Calculated properties

- HfRe2S3Se2Te in Cm: PET-OMAD-S (machine-learned potential) (remark: doubtful: it includes the strain energy of another functional's geometry) mixing enthalpy with respect to Cm Hf3S3Se2Te and Cm Re3S3Se2Te -70.09 meV per atom